DFT results

rubidium lithium sulfate (P2_1/c) was studied in r2SCAN, where its effective mass of electrons equals 0.59 m₀.

Within r2SCAN, Li4MgGe2S7 (Cc) is found to have an effective mass of electrons of 1.70 m₀.

Ba2ScTaS6 (P21/c) was studied in r2SCAN, where its effective mass of electrons equals 0.41 m₀.

Within r2SCAN+U, CaMn2(P2O7)2 (P1) is found to have an effective mass of electrons of 5.50 m₀.

Within r2SCAN+rVV10, Na2UGeTe4 (P2/m) is found to have an effective mass of electrons of 4.80 m₀.

K2CdMnCl6 (Fm-3m) was studied in r2SCAN+U+rVV10, where its effective mass of electrons equals 0.35 m₀.

Within r2SCAN+rVV10, CaYAgTe3 (C2/m) is found to have an effective mass of electrons of 0.36 m₀.

C6H8N2O6 (P-1) was studied in r2SCAN+rVV10, where its effective mass of electrons equals 3.50 m₀.

TiP2O6F2 (P-3) was studied in r2SCAN+rVV10, where its effective mass of electrons equals 4.10 m₀.

C12H21NO4 (P1) was studied in r2SCAN+rVV10, where its effective mass of electrons equals 43.00 m₀.

Within r2SCAN+U, AgCrF4 (P2_1/c) is found to have an effective mass of electrons of 2.50 m₀.

Within r2SCAN+rVV10, C10H6CoN6NaO8 (P-1) is found to have an effective mass of electrons of 9.10 m₀.

Within r2SCAN+rVV10, Ba3Te2S (Immm) is found to have an effective mass of electrons of 0.43 m₀.

Within r2SCAN, CaFeOSe (Cmc2_1) is found to have an effective mass of electrons of 2.60 m₀.

Within r2SCAN, GdCu2ScO4 (P-3m1) is found to have an effective mass of electrons of 1.40 m₀.

hexagonal lanthanum(III) hydroxide was studied in r2SCAN, where its effective mass of electrons equals 0.65 m₀.